First-principles data

crystal; space group; case; method; E_vac − E_VBM [eV]; lab value
MgBeTe2; Pna21; (110) surface; r2SCAN; 6.0; -
Li2MgTa2Nb2O8(001) surface; P2/m; -; r2SCAN; 1.5; -
Y7ZrW4N16; P-1; (02-1) surface; r2SCAN; 2.7; -
La2MnHfO6; P21/c; (010) surface; r2SCAN+U; 4.6; -
MgCN2; R-3m; (01-12) surface; r2SCAN+rVV10; 5.7; -
SiO2(101) surface; P-421m; -; r2SCAN; 8.3; SiO2 (amorphous): ionisation energy = 9.4 eV
Zn3Ga4N6(010) surface; Pnnm; -; r2SCAN; 5.4; -
HBO(011) surface; Pmmn; -; r2SCAN+rVV10; 8.4; -
RbHgAlSe3; P21/c; (110) surface; r2SCAN; 5.0; -
AgMg2AlSe4(102) surface; I-42m; -; r2SCAN+rVV10; 5.8; -
Cs2WO3S(0001) surface; P-3; -; r2SCAN; 4.1; -
braggite (PdPt3S4); -; (121) facet; r2SCAN; 5.6; -
HfSn2O6(310) surface; Pnnm; -; r2SCAN; 7.7; -
HgS2(100) surface; Pa-3; -; r2SCAN; 5.1; -
WTe2(0001) surface; R-3m; -; r2SCAN+rVV10; 4.9; -
Li2Ba2(SO4)3(100) surface; P213; -; r2SCAN; 7.2; -